First-principles data

crystal, space group, method, result, observed
potassium hafnium selenide (K2HfSe3), "Cmc21, No. 36", r2SCAN+rVV10, density 4.33 g/cm^3; energy relative to competing phases 22 meV per atom; cohesive energy per atom 4.33 eV per atom, -
V4SiSe4S4, "F-43m, No. 216", r2SCAN+rVV10, density 4.48 g/cm^3; energy relative to competing phases 22 meV per atom; cohesive energy per atom 4.67 eV per atom, -
strontium zirconium titanium oxide (Sr4Zr3TiO12), "P-1, No. 2", DFT-HSE06, density 5.39 g/cm^3; energy relative to competing phases 14 meV per atom, -
barium cobalt oxide (Ba5Co5O14), "C2, No. 5", r2SCAN+U, density 6.06 g/cm^3; energy relative to competing phases 2 meV per atom, -
HfOS, "P4/nmm, No. 129", DFT-r2SCAN, density 9.30 g/cm^3; energy relative to competing phases 56 meV per atom; cohesive energy per atom 6.80 eV per atom, -
V2O5, C2/m, r2SCAN+rVV10, density 3.50 g/cm^3; energy relative to competing phases 15 meV per atom; cohesive energy per atom 5.94 eV per atom, "V2O5 (Pmmn): cohesive energy = 5.56 eV per atom; V2O5 (orthorhombic, Pmmn): density = 3.35 g/cm³"
scandium tantalum germanide (ScTaGe), "P4/nmm, No. 129", DFT-PBEsol, density 8.94 g/cm^3; energy relative to competing phases 7 meV per atom; density of states at the Fermi energy 1.11 per eV per atom, -
zirconium aluminum tin carbide (Zr4AlSnC2), "P-6m2, No. 187", DFT-r2SCAN, density 6.26 g/cm^3; energy relative to competing phases 33 meV per atom; cohesive energy per atom 6.42 eV per atom; density of states at the Fermi energy 0.31 per eV per atom, -